Computed values

With PBEsol, we obtain for the (100) surface of WMo2Ge6 (Fmmm) (7.0 Å film) a calculated electronic band gap of 0.00 eV. Calculations on a (001) thin film of Hf2Pd2Au (approximately 10 Å thick, indexed in the ordered unit cell, with Cu on the outermost Au sites) with HSE06 yield a calculated electronic band gap of 0.00 eV. With HSE06, we obtain for the (100) tetragonal ZrSnO4 surface (I-4m2, no. 119) (7.9-Å-thick slab) a calculated electronic band gap of 4.42 eV. Calculations on trigonal BaCoO2 (P3121, no. 152) with GAM yield a calculated electronic band gap of 0.00 eV.